Simulation summary

compound	space group	method	result
Zr6ZnBi	Pm-3	r2SCAN	saturation magnetization 0.079 T; spin polarisation at the Fermi level 33 %
YCd2NpO6	R3	r2SCAN+U	saturation magnetization 0.16 T
W2Ni3Si	Amm2	r2SCAN	saturation magnetization 0.079 T; spin polarisation at the Fermi level 19 %
Rb2InNpBr6	P2_1/c	r2SCAN+rVV10	saturation magnetization 0.12 T
Fe2Ti3Sn(PO4)6	P1	r2SCAN+U	saturation magnetization 0.16 T
UCuAsN	P4/nmm	r2SCAN	saturation magnetization 0.21 T; spin polarisation at the Fermi level 72 %
BaCaVF6	P-31c	r2SCAN+U	saturation magnetization 0.22 T
LiTl2UCl6	P2_1/c	r2SCAN+U	saturation magnetization 0.12 T
C6H12CuN6O10	P-1	r2SCAN+rVV10	saturation magnetization 0.037 T
Zr5CoRu4	P4/mmm	r2SCAN	saturation magnetization 0.091 T; spin polarisation at the Fermi level 29 %
ZrTiIr2	P4/mmm	r2SCAN	saturation magnetization 0.025 T; spin polarisation at the Fermi level 9 %
CrV3Se6	R3	r2SCAN	saturation magnetization 0.52 T; spin polarisation at the Fermi level 100 %
Ba6PdAg	P-31c	r2SCAN	saturation magnetization 0.010 T; spin polarisation at the Fermi level -5 %
perovskite EuPdH3	-	r2SCAN	saturation magnetization 1.49 T; spin polarisation at the Fermi level 50 %
TiTa6Sn	Amm2	r2SCAN	saturation magnetization 0.036 T; spin polarisation at the Fermi level 5 %
PdTaF6	I4/mmm	r2SCAN	saturation magnetization 0.072 T